Calculated properties

Pt_6/TiN(100) (clean surface), lowest-energy flat-lying configuration / r2SCAN+rVV10 / shortest intracluster Pt–Pt distance: 2.56 Å / shortest bond length to surface Ti: 2.38 Å / sum of the Bader charges of the cluster atoms: -2.55 e / cluster net spin magnetic moment from Hirshfeld analysis: 0.0 μB / cluster–substrate binding energy excluding the relaxation of the detached cluster (positive = bound): 12.41 eV
Pt_5 on single-layer WSe<sub>2</sub>, lowest-energy flat-lying configuration / r2SCAN+rVV10 (remark: the flat form may be barely stable, or a saddle) / shortest intracluster Pt–Pt distance: 2.53 Å / shortest bond length to surface Se: 2.34 Å / sum of the Bader charges of the cluster atoms: -0.41 e / cluster net spin magnetic moment from Hirshfeld analysis: 1.4 μB / cluster–substrate binding energy excluding the relaxation of the detached cluster (positive = bound): 3.32 eV